| Crystal | Symmetry | System | Functional | Remark | Result |
|---|---|---|---|---|---|
| NbIr2Rh | P4/mmm | - | HSE06 hybrid DFT | - | average DOS within approximately ±0.4 eV of the Fermi level 0.293 states/eV per atom; modulus of rigidity (Hill average) 215.2 GPa; Young's modulus E in the Hill approximation 531.4 GPa; stiffness matrix element C11 558.4 GPa; stiffness matrix element C12 210.9 GPa; stiffness matrix element C13 229.0 GPa |
| VWRu2Ni4Si10 | C2, no. 5 | - | DFT (PBEsol) | - | average DOS within approximately ±0.4 eV of the Fermi level 0.321 states/eV per atom; mixing enthalpy with respect to Imm2 WRuNi2Si5 and Imm2 VRuNi2Si5 -4.576 meV per atom |
| La4Ni3Sb8 | P-4m2, no. 115 | - | WC | - | average DOS within approximately ±0.4 eV of the Fermi level 0.580 states/eV per atom |
| Y3Ir2Pd | C2/m | Cd substituting for Pd, 1 in 4 | DFT (PBEsol) | - | average DOS within approximately ±0.4 eV of the Fermi level 0.493 states/eV per atom |
| Co2FeAl | Fm-3m, no. 225 | Ag replacing Co, 25% Ag doping | AM05 | - | average DOS within approximately ±0.4 eV of the Fermi level 0.752 states/eV per atom; spin polarization around the Fermi energy -48.36 %; total spin moment per cell 9.027 μB; maximum site-projected spin moment 2.732 μB |
| WRuCu2Al6 | C2, no. 5 | Ni replacing Cu (14-fold site), 1/6 substitution | r2SCAN meta-GGA | - | average DOS within approximately ±0.4 eV of the Fermi level 0.449 states/eV per atom |
| PtAu2Zn | P4mm | Mg substituting for Zn, 1 in 8 | r2SCAN meta-GGA | - | average DOS within approximately ±0.4 eV of the Fermi level 0.295 states/eV per atom |
| YGa2Sb | P4/mmm, no. 123 | Al replacing Sb, 1/8 substitution | DFT-LDA | - | average DOS within approximately ±0.4 eV of the Fermi level 0.399 states/eV per atom |
| Ni3Au2CuSn6 | P-3m1, no. 164 | neutral vacancy on the Au sublattice, 36-site supercell | HSE06 hybrid DFT | - | average DOS within approximately ±0.4 eV of the Fermi level 0.344 states/eV per atom |
| Ca2MgAl3 | R-3m, no. 166 | - | HSE06 hybrid DFT | - | average DOS within approximately ±0.4 eV of the Fermi level 0.449 states/eV per atom |
| MgYAu4Zn2 | R-3m, no. 166 | - | HSE06 hybrid DFT | - | average DOS within approximately ±0.4 eV of the Fermi level 0.321 states/eV per atom |
| Pt2SSe2Te | Cm, no. 8 | Sb replacing Te (site 2 of 2), 16.7% Sb doping | HSE06+D3(BJ) | - | average DOS within approximately ±0.4 eV of the Fermi level 0.142 states/eV per atom |
| CoCu6Al | Pmmm, no. 47 | Ga replacing Co, 1/4 substitution | HSEsol | - | average DOS within approximately ±0.4 eV of the Fermi level 0.239 states/eV per atom; spin polarization around the Fermi energy -0.45 %; total spin moment per cell 2.052 μB; maximum site-projected spin moment 2.032 μB |
| Sc9Al3N2 | P-3m1, no. 164 | neutral vacancy on the Sc sublattice (14-fold site), 28-site supercell | r2SCAN meta-GGA | - | average DOS within approximately ±0.4 eV of the Fermi level 0.703 states/eV per atom |
| EuHgSnS4 | Ama2, no. 40 | - | DFT (PBEsol) | - | average DOS within approximately ±0.4 eV of the Fermi level 1.322 states/eV per atom; spin polarization around the Fermi energy 88.18 %; maximum site-projected spin moment 6.748 μB |
| Ti3InN2 | P6_3/mmc, no. 194 | neutral vacancy on the Ti sublattice (3-fold site), 48-site supercell | DFT (PBEsol) | - | average DOS within approximately ±0.4 eV of the Fermi level 0.478 states/eV per atom |
| HfTiAsP | P-6m2 | - | DFT (PBEsol) | - | average DOS within approximately ±0.4 eV of the Fermi level 0.327 states/eV per atom |
| YSi3 | I4/mmm, no. 139 | Hf replacing Y (site 1 of 2), 25% Hf doping | OFR2 | - | average DOS within approximately ±0.4 eV of the Fermi level 0.409 states/eV per atom |
| Pd9Al2Bi | P4/mmm, no. 123 | - | vdW-DF3-opt1 | - | average DOS within approximately ±0.4 eV of the Fermi level 0.574 states/eV per atom |
| Sc2PdPt8Bi | Cm, no. 8 | small pair separation | DFT (PBEsol) | - | average DOS within approximately ±0.4 eV of the Fermi level 0.505 states/eV per atom; pair interaction energy (negative = attractive) -0.273 eV |
| TiMo2Al8 | Cm, no. 8 | neutral vacancy on the Al sublattice (site 8 of 8), 33-site supercell | DFT (PBEsol) | - | average DOS within approximately ±0.4 eV of the Fermi level 0.443 states/eV per atom |
| MoNi14Ga | P4/mmm, no. 123 | Pt replacing Ni (site 1 of 5), 1/28 substitution | DFT-LDA | - | average DOS within approximately ±0.4 eV of the Fermi level 1.520 states/eV per atom; spin polarization around the Fermi energy -19.36 %; total spin moment per cell 6.024 μB; maximum site-projected spin moment 0.529 μB |
| MnFeBr4 | R-3m, no. 166 | Te replacing Br (next to 3 Mn), 1/16 substitution | r2SCAN meta-GGA | doubtful: the cells may be in different spin or electronic states, so their differences needn't come from the stated change | average DOS within approximately ±0.4 eV of the Fermi level 0.362 states/eV per atom; spin polarization around the Fermi energy -36.01 % |
| NiCuGa4 | Fmmm, no. 69 | Au replacing Ni, 1/4 substitution | r2SCAN meta-GGA | - | average DOS within approximately ±0.4 eV of the Fermi level 0.389 states/eV per atom |